1. CaMgSn2O6 [#44]: HSE (remark: doubtful: it includes the strain energy of another functional's geometry) energy of mixing from CaSnO3 and MgSnO3 in the Imma structure 15.48 meV/atom